First-principles data

At the r²SCAN+rVV10 level, ordered Cd<sub>0.5</sub>Zn<sub>0.5</sub>Te (Cm, No. 8) shows a gap slope with pressure of 78.7 meV/GPa, a theoretical gap slope with log volume of -3.65 eV, a theoretical least direct gap slope with log volume of -3.65 eV and a hydrostatic bulk modulus of 46.4 GPa. According to r2SCAN, GdScS3 (Pnma) has a gap slope with pressure of -8.8 meV/GPa, a theoretical gap slope with log volume of 0.69 eV, a theoretical least direct gap slope with log volume of 0.69 eV, a log moment slope with log volume of 0.01 and a hydrostatic bulk modulus of 78.3 GPa.